DFT results

r2SCAN on r2SCAN+rVV10 geometries gives a surface O atom (bonded to Si, and to Al of the adsorbate; 1.7 Å below the adsorbate-free surface's top heavy atom) beside reacted AlCl3 (split into AlCl2 (on O) and Cl (on Si)) on dehydrated amorphous SiO2 surface exposing strained silicon atoms and bearing 1.4 free OH groups per square nanometer (coverage 0.69 per nm²) (remark: one small patch, and a learned potential made the glass; the surface is metastable, as it has a lower form; other products may be lower) a Bader charge of O (ground state) of -1.62 e and a Bader charge of O (with the core hole, counting its charge) of -0.90 e.
r²SCAN gives phosphorus incorporated on the oxygen sublattice in m-hafnium dioxide (charge -1, on the O site with 3 Hf at 2.04 to 2.14 Å, atom: O with 3 Hf at 2.07 to 2.16 Å and 1 O at 2.67 Å, 2.7 Å from the defect) a Bader charge of O (ground state) of -1.30 e and a change in the Bader charge of O (from the perfect crystal) of -0.01 e.